Simulation summary

| Crystal | Symmetry | System | Theory | Distance between Ag and its 6 nearest O neighbours [Å] | Spring constant along the Ag–O axis for each of the 6 nearest O atoms [eV/Å²] |
|---|---|---|---|---|---|
| GaInO$_{4}$Zn | R3m | Ag substitutional on In, ordered model, neutral, 2 unpaired electrons | PBEsol | 2.20 | 3.9 |